Calculations on Zr2Pd3Ga4 [Cmce, No. 64] with r²SCAN yield an abs. cross section per particle volume (small sphere in water, 400–700 nm) of 18 μm²/μm³ and an abs. cross section per particle volume (small sphere in water, 700–1350 nm) of 5.4 μm²/μm³.

With r²SCAN, we obtain for HfTiZnIn [P4mm, No. 99] an abs. cross section per particle volume (small sphere in water, 400–700 nm) of 16 μm²/μm³ and an abs. cross section per particle volume (small sphere in water, 700–1350 nm) of 5.8 μm²/μm³.

Calculations on Pb2Sn3Se6 [C2/m, No. 12] with r2SCAN+rVV10 yield an abs. cross section per particle volume (small sphere in water, 400–700 nm) of 7.8 μm²/μm³ and an abs. cross section per particle volume (small sphere in water, 700–1350 nm) of 3.0 μm²/μm³.

Calculations on CrCoRh2 [I4/mmm, No. 139] with r²SCAN yield an abs. cross section per particle volume (small sphere in water, 400–700 nm) of 10 μm²/μm³ and an abs. cross section per particle volume (small sphere in water, 700–1350 nm) of 3.0 μm²/μm³.

With r²SCAN, we obtain for V2MoPt [P4/mmm] an abs. cross section per particle volume (small sphere in water, 400–700 nm) of 9.0 μm²/μm³ and an abs. cross section per particle volume (small sphere in water, 700–1350 nm) of 3.8 μm²/μm³.

Calculations on Ba6Ag5In [Immm] with r²SCAN yield an abs. cross section per particle volume (small sphere in water, 400–700 nm) of 23 μm²/μm³ and an abs. cross section per particle volume (small sphere in water, 700–1350 nm) of 14 μm²/μm³.

With r²SCAN, we obtain for Rh5Zn [C2/m, No. 12] an abs. cross section per particle volume (small sphere in water, 400–700 nm) of 9.5 μm²/μm³ and an abs. cross section per particle volume (small sphere in water, 700–1350 nm) of 1.7 μm²/μm³.

With r²SCAN, we obtain for Ba3LaAl8 [R3m, No. 160] an abs. cross section per particle volume (small sphere in water, 400–700 nm) of 15 μm²/μm³ and an abs. cross section per particle volume (small sphere in water, 700–1350 nm) of 4.4 μm²/μm³.